Calculations on a (010) slab of Au3In4Sb2 (Immm, #71) (thickness t = 9.4 Å) with optB88-vdW yield a density of states within about 0.2 eV of the Fermi level of 0.362 states/eV per atom.
With LDA (VWN), we obtain for SrCu3 (R-3m, #166) a density of states within about 0.2 eV of the Fermi level of 0.402 states/eV per atom and a mean Fermi velocity of 6.476 10⁵ m/s.
With DFT-PBEsol, we obtain for a (100)-cut slab of FeGe2 (thickness t ≈ 9 Å) a density of states within about 0.2 eV of the Fermi level of 0.690 states/eV per atom, a spin polarisation near the Fermi level of -20.31 % and a largest spin moment on one atom of 1.339 μB.
With DFT-r2SCAN, we obtain for a (100) slab of YTi2Rh2 (I4/mmm, #139) (thickness t = 4.2 Å) a density of states within about 0.2 eV of the Fermi level of 1.161 states/eV per atom.
With DFT-r2SCAN, we obtain for a (001) slab of Sc5S2 (C2/c, #15) (thickness t = 6.2 Å) a density of states within about 0.2 eV of the Fermi level of 1.235 states/eV per atom.
With r²SCAN+rVV10, we obtain for a (11-20) slab of Sc2SiS (R-3m, #166) (thickness t = 5.5 Å) a density of states within about 0.2 eV of the Fermi level of 0.786 states/eV per atom.
With DFT-r2SCAN, we obtain for a (0001) slab of Sr3RhN3 (P63/m, #176) (thickness t = 10.5 Å) a density of states within about 0.2 eV of the Fermi level of 0.877 states/eV per atom.
With DFT-HSE06, we obtain for Mg4Au3As (R-3m) a density of states within about 0.2 eV of the Fermi level of 0.261 states/eV per atom.
Calculations on a (100) slab of W3MoC4 (Imm2, #44) (thickness t = 5.8 Å) with DFT-PBEsol yield a density of states within about 0.2 eV of the Fermi level of 0.576 states/eV per atom.
Calculations on LaAuGe (P-6m2, #187) with PBEsol+D3(BJ) yield a density of states within about 0.2 eV of the Fermi level of 0.692 states/eV per atom and a mean Fermi velocity of 2.993 10⁵ m/s.
Calculations on a (11-20) slab of Ti2Mo3 (R-3m, #166) (thickness t = 6.6 Å) with r²SCAN+SOC yield a density of states within about 0.2 eV of the Fermi level of 1.079 states/eV per atom.
With DFT (LDA), we obtain for a (0001) slab of Co3Si2 (P-3m1, #164) (thickness t = 9.3 Å) a density of states within about 0.2 eV of the Fermi level of 0.786 states/eV per atom.
Calculations on a (001) slab of TaNiGe (Pnma, #62) (thickness t = 3.6 Å) with DFT-HSE06 yield a density of states within about 0.2 eV of the Fermi level of 0.499 states/eV per atom.
Calculations on Ta2Mo3 (P4/mmm, #123) with optB88-vdW yield a density of states within about 0.2 eV of the Fermi level of 0.566 states/eV per atom.
With vdW-DF3-opt2, we obtain for a (110) slab of VMo (Pm-3m, #221) (thickness t = 10.7 Å) a density of states within about 0.2 eV of the Fermi level of 0.928 states/eV per atom.
Calculations on a (100) slab of BaZnBiSb (I4/mmm, #139) (thickness t = 9.1 Å) with DFT-HSE06 yield a density of states within about 0.2 eV of the Fermi level of 0.177 states/eV per atom.
With r²SCAN+SOC, we obtain for a (110) slab of MgRhPdZn (F-43m, #216) (thickness t = 6.4 Å) a density of states within about 0.2 eV of the Fermi level of 0.381 states/eV per atom.
With DFT-r2SCAN, we obtain for a (001)-cut slab of HfCoAl2 (thickness ≈ 13 Å, indices referred to the ordered cell, Sn substituted for the outermost Al) a density of states within about 0.2 eV of the Fermi level of 0.649 states/eV per atom.
With r²SCAN+SOC, we obtain for a (010) slab of Ti2W (P21/m, #11) (thickness t = 6.7 Å) a density of states within about 0.2 eV of the Fermi level of 1.339 states/eV per atom.
With DFT-PBEsol, we obtain for a (11-20) slab of Rh4Co (R-3m, #166) (thickness t = 4.0 Å) a density of states within about 0.2 eV of the Fermi level of 1.761 states/eV per atom, a spin polarisation near the Fermi level of 2.22 % and a largest spin moment on one atom of 1.951 μB.
With N12, we obtain for a (100) slab of La2Rh2Au (P4/mbm, #127) (thickness t = 7.4 Å) a density of states within about 0.2 eV of the Fermi level of 0.656 states/eV per atom.
Calculations on a (110) slab of InAl5 (P4/mmm, #123) (thickness t = 10.4 Å) with DFT (LDA) yield a density of states within about 0.2 eV of the Fermi level of 0.445 states/eV per atom.
Calculations on the (010) surface of Sc2RhGeSi (C2/m) (8.0 Å film) with r²SCAN+SOC yield a density of states within about 0.2 eV of the Fermi level of 0.787 states/eV per atom.
Calculations on a (110)-cut slab of PtPdCu2 (t ≈ 8 Å, outermost Cu atoms replaced with Au) with HSEsol (remark: doubtful) yield a density of states within about 0.2 eV of the Fermi level of 0.449 states/eV per atom.